Computed values

compound & symmetry & system & method & remark & substitutional energy [eV] \\
\hline
L10 VIr & - & substitutional Au on the vanadium site, 1 in 16 & GGA-PBEsol & - & 1.45 \\
1T-titanium diselenide & - & substitutional Ge on the Ti site, 1 in 9 & LDA & doubtful: it includes the strain energy of another functional's geometry & 3.49 \\
trigonal KNaCu$_2$Te$_2$ & P-3m1, #164 & substitutional Sb on the Te site, 1 in 8 & PBEsol+D3(BJ) & doubtful: it includes the strain energy of another functional's geometry & 1.18 \\
triclinic Mo$_2$RuSe$_4$ & P-1, #2 & substitutional S on the Se site (site 4 of 4), 1 in 16 & GGA-PBEsol & - & -0.37 \\
SrGa2Al6 & P4/mmm & Ni substituting for Al (site 2 of 3), 1 in 24 & r²SCAN & doubtful & -0.64 \\
YZr2N3 & I4/mmm & O substituting for N (next to 1 Y and 5 Zr), 1 in 15 & MACE-MPA-0 (machine-learned potential) & - & -1.81 \\
rhombohedral Sc$_4$IrPt$_2$Zn & R-3m, #166 & substitutional Zr on the Sc site (8-fold site), 1 in 16 & GGA-PBEsol & - & 0.57 \\
monoclinic SnGe$_3$O$_8$ & P2/m, #10 & substitutional Zr on the Sn site, 1 in 4 & r²SCAN & - & -4.97 \\
orthorhombic WMoS$_2$Se$_2$ & Pmn2$_1$, #31 & substitutional Cr on the W site, 1 in 4 & GGA-PBEsol & doubtful: it includes the strain energy of another functional's geometry & 0.58 \\
tetragonal RbF$_2$ & I4/mmm, #139 & substitutional Cl on the F site, 1 in 16 & SevenNet-0 (machine-learned potential) & - & 0.16 \\
zircon (ZrSiO$_4$) & - & substitutional Cd on the Zr site, 1 in 6 & GGA-PBEsol & doubtful & 11.75 \\
epsilon-cobalt monosilicide & - & substitutional Ag on the Si site, 1 in 16 & GAM & doubtful & 5.40 \\